{"formula": "CaLa2Sb2", "sg": "P4/mbm", "case": "(100) surface", "xc": "r2SCAN meta-GGA", "remark": "on (100), next to Ca and La", "r2SCAN activation energy for dissociation of adsorbed H2O [eV]": 0.05, "final-state energy for H2O dissociation onto adjacent sites (r2SCAN) [eV]": -3.46, "E_TS for H2O dissociation in r2SCAN [eV]": -0.821}